Computed values

Q: What does RPBE on r²SCAN geometries give for Bi on Ni's site in amorphous Ni55W45 (mean over sites) (remark: not checked against measurements; a learned potential made the glass; only 1 site gave a value; sites were chosen for an easy hop of the host's atom)?
A: The binding energy to a neighbouring Ni vacancy (positive if they attract) is -0.20 eV.

Task: estimate the PBEsol on r²SCAN geometries result for substitutional yttrium on an nickel site in a-Ni50Ta50 (mean of the per-site values) (remark: not checked against measurements; a learned potential made the glass; some hops differ from the host atom's; only 1 site gave a value; sites were chosen for an easy hop of the host's atom).
Answer: binding energy to a neighbouring Ni vacancy (positive if they attract) 0.05 eV